Calculated properties

According to MACE-MPA-0 (machine-learned potential), orthorhombic K$_{3}$TaSb$_{2}$O$_{9}$ in Cmmm, #65 has a bulk modulus of 149 GPa.